Computed values

1. bare Pnma-NiSi(010) (shortest cell edge along b), surface Si atom (bonded to 4 Ni and Si, and to O of the adsorbate; 0.2 Å above the adsorbate-free surface's top heavy atom) beside intact adsorbed N2O, coverage 0.89 per nm²: r²SCAN+rVV10 (remark: the thin slab distorts; the surface is metastable, as it has a lower form; at best metastable, as a reacted form is lower; a bond of the surface opens) shortest bond length Si-Ni 2.31 Å, longest bond length Si-Ni 2.55 Å, bond length Si-Si 2.47 Å, bond length Si-O (to the adsorbate) 1.73 Å